- Ti4Si2CN [P-3m1]: HISS (remark: without LO-TO splitting) top optical phonon 685 cm⁻¹
- TlSnSe3 [P-31m]: rVV10 density of states within about 0.2 eV of the Fermi level 0.208 states/eV per atom, shear modulus (Hill average) 7.73 GPa, Young's modulus (Hill average) 21.21 GPa, elastic constant C11 59.13 GPa, elastic constant C12 26.19 GPa, elastic constant C13 14.58 GPa
- CsKPbF6 [No. 156], -3% biaxial strain in the (0001) plane, other dimensions held: HSE06+BSE binding energy of the lowest direct exciton 2.617 eV, energy of the lowest bright exciton 3.547 eV, refractive index at 589 nm with excitons 1.671
- Y3LuCo4 [No. 8]: DFT-PBEsol bulk modulus 81 GPa
- CaCdLaAg [P4mm]: WC (remark: doubtful: it includes the strain energy of another functional's geometry) energy of formation -0.30 eV per atom
- sodium ozonide [No. 4], +1% uniaxial strain along [001]: DFT-PBEsol (remark: without LO-TO splitting) top optical phonon 1066 cm⁻¹
- MoPd3 [No. 166]: DFT-HSE06 lowest optical phonon at the zone centre (negative if imaginary) 68.03 cm⁻¹
- NiFe5 [P2/m]: DFT-r2SCAN lowest optical phonon at the zone centre (negative if imaginary) 63.59 cm⁻¹
- ZnN6 [No. 14], -1.5% uniaxial strain along [010]: r2SCAN+D3(BJ) (remark: without LO-TO splitting) top optical phonon 2286 cm⁻¹
- ScZr4Cd [No. 65]: AM05 (remark: doubtful: the average over energy may be far from the value at the Fermi level itself, and can even change the other way) density of states within about 0.2 eV of the Fermi level 1.257 states/eV per atom
- Na2YScS4 [No. 164]: HSE03 calculated band gap 2.71 eV
- Co2CdGe2 [No. 12]: PET-OMat-S (machine-learned potential) volume 15.4 Å³ per atom